Calculated properties

According to LDA on r2SCAN+rVV10 geometries, a free-standing HfO2 slab (parent phase: polar orthorhombic Pca21, orientation: (110), cation layers: 8) (polar axis along c, clean surfaces) (remark: not checked against measurements) has a surface energy (mean of both faces) of 1.9 J/m2, an energy relative to the bulk monoclinic (P21/c) phase of 581.8 meV per cation, an energy of the crystal that it was cut from relative to the bulk monoclinic (P21/c) phase of 48.6 meV per cation and a magnitude of the difference between its faces' vacuum levels of 0.01 eV.
At the r2SCAN+rVV10 level, a free-standing Hf0.5Zr0.5O2 slab (parent phase: polar orthorhombic Pca21, orientation: (111), cation layers: 5) (polar axis c, Hf and Zr in alternate planes, at -3% biaxial strain, with 1 × (OH⁻ added on the positive face and H⁺ added on the negative face) per 43 Å² cell) (remark: not checked against measurements) shows a surface energy (mean of both faces, relative to the equally strained crystal and free H2O at 0 K) of 1.0 J/m2, an energy relative to the bulk monoclinic (P21/c) phase without strain and free H2O at 0 K of 395.7 meV per cation and an energy of the equally strained crystal that it was cut from relative to the bulk monoclinic (P21/c) phase without strain of 121.1 meV per cation.
At the r2SCAN+rVV10//rev-vdW-DF2 level, the (110) facet of Al3Sc (Pm-3m) (outer planes as cut: Al2/AlSc/Al2/AlSc at depths of 0.0/1.4/2.9/4.3 Å) (remark: not checked against measurements) shows a surface energy (at mid-range chemical potentials) of 1.6 J/m2.
At the r2SCAN+rVV10 level, a free-standing (010) slab of monoclinic (P21/c) ZrO2 with 6 cation layers (no adsorbates) (remark: not checked against measurements) shows a surface energy (mean of both faces) of 1.6 J/m2, an energy relative to the bulk monoclinic (P21/c) phase of 446.6 meV per cation and a magnitude of the difference between its faces' vacuum levels of 0.00 eV.
At the one-shot HSE06 on r2SCAN+rVV10 orbitals and geometries level, the 4-cation-layer unsupported (101) slab of anatase TiO2 (space group I41/amd) (2×1 cell, with 2 × (O replaced by 2 F) on each face per 39 Å² cell) (remark: not checked against measurements) shows a surface energy (mean of both faces, relative to the crystal and free HF and H2O at 0 K) of -0.5 J/m2, an energy change from the bare film (per O replaced by 2 F, taking up HF and giving off H2O, negative if favorable) of -1.343 eV and a change in ionisation energy from the bare film (from the bulk band edge, mean of both faces) of 1.80 eV.
At the RPBE//rev-vdW-DF2 level, the (110) surface of CuAl2 (I4/mcm) (outer planes as cut: Cu2/Al/Al2/Al at depths of 0.0/0.8/2.1/3.5 Å, axes: 6.0 × 6.0 × 4.9 Å) (remark: not checked against measurements) shows a surface energy (at mid-range chemical potentials) of 1.6 J/m2.